{"formula": "cubic CoRh₇", "sg": "Fm3̄m, No. 225", "case": "nickel atom occupying a cobalt lattice site (Ni_Co), 1 out of 4", "xc": "r²SCAN+rVV10", "remark": "not the ground state", "near-Fermi-level density of states (DOS, window half-width ≈ 0.4 eV) [states/eV per atom]": 1.130, "spin polarization near the Fermi level [%]": -6.92, "net spin magnetic moment per cell [Bohr magnetons]": 15.39, "highest spin moment of any atom [Bohr magnetons]": 2.338}
{"formula": "hexagonal AlCu₃La₂", "sg": "P6₃/mmc, No. 194", "xc": "r²SCAN+SOC", "near-Fermi-level density of states (DOS, window half-width ≈ 0.4 eV) [states/eV per atom]": 0.473}